Computed values

Crystal; System; Functional; Remark; Initial-state oxygen 1s core-electron binding energy minus its mean value in the film without defects [eV]; Defect-induced initial-state shift in the O 1s binding energy of the same atom [eV]
In-Ga-Zn oxide (amorphous, 1:3:6 metal atomic ratio); "O atom (bonded to 1 In, 1 Ga and 1 Zn; 3.81 Å from the defect) at interstitial H (charge +1; as a hydroxyl; nearest metals Ga at 2.5 Å, Zn at 2.6 Å, In at 3.0 Å, Zn at 3.0 Å and Zn at 3.1 Å)"; r2SCAN; "not checked against measurements; a learned potential made the glass; without the cell's charged background, about 0.2 eV higher per unit of positive charge; with the core hole its sign may differ"; -0.09; 0.15
amorphous In-Ga oxide (In:Ga = 2:1); "O atom (bonded to 2 In and 1 Ga; 3.08 Å from the defect) at interstitial H (charge -1; as H on metal; nearest metals Ga at 1.7 Å, In at 2.2 Å, In at 2.8 Å, Ga at 2.9 Å and Ga at 3.1 Å)"; r2SCAN; "not checked against measurements; a learned potential made the glass; the structure isn't a minimum in HSE06; usually not the lowest form at this charge; without the cell's charged background, about 0.2 eV higher per unit of positive charge; with the core hole its sign may differ"; 0.07; 0.19